r²SCAN+rVV10 predicts that monoclinic Hg3TeS2 in C2 has a mh* (harmonic average over directions) of 1.013 mₑ.

r2SCAN meta-GGA gives AgAlCl3Br in P1 (remark: doubtful) a mh* (harmonic average over directions) of 2.441 mₑ.

r2SCAN meta-GGA predicts that tetragonal KIn4I5 in I4/m has a mh* (harmonic average over directions) of 0.484 mₑ.

mBJ predicts that Hf2TiSnC4 in P3m1 has a mh* (harmonic average over directions) of 0.491 mₑ.

GGA-PBEsol predicts that Be2Zn2Te3S in Pm has a mh* (harmonic average over directions) of 0.398 mₑ, a G_VRH of 33.28 GPa, an E_VRH of 84.06 GPa, a highest zone-center phonon frequency of the computed cell of 531.0 cm⁻¹, an E_mix (ref. BeZnTe2 and BeZnS2, both Pmn21) of 53.42 meV/atom and a VRH Poisson's ratio of 0.263.

MVS gives monoclinic SrZnAl2O5 in C2 a mh* (harmonic average over directions) of 2.143 mₑ.

r²SCAN+D3(BJ) predicts that CaIn2O4 in Fd-3m (remark: doubtful) has a mh* (harmonic average over directions) of 1.799 mₑ.

r²SCAN+D3(BJ)-ATM gives MgHg3ZnTe5 in R3m (remark: doubtful: the gap is so narrow that the bands may be inverted) a mh* (harmonic average over directions) of 0.072 mₑ.

r²SCAN+D3(BJ)-ATM predicts that rhombohedral Sc2ZnGeO6 in R3 has a mh* (harmonic average over directions) of 1.573 mₑ.

rev-vdW-DF2 predicts that Pb2CdI6 in P-31m has a mh* (harmonic average over directions) of 0.696 mₑ, a G_VRH of 6.25 GPa, an E_VRH of 16.39 GPa, a stiffness matrix element C11 of 28.50 GPa and a stiffness matrix element C12 of 9.99 GPa.

r2SCAN meta-GGA predicts that monoclinic KLiTl2O2 in Cm has a mh* (harmonic average over directions) of 1.556 mₑ.

r2SCAN meta-GGA gives monoclinic Ba2Sr4Se3Te3 in C2/m a mh* (harmonic average over directions) of 0.467 mₑ, a highest zone-center phonon frequency of the computed cell of 144.3 cm⁻¹ and an E_mix (ref. Ba2SeTe and Sr2SeTe, both R-3m) of 13.52 meV/atom.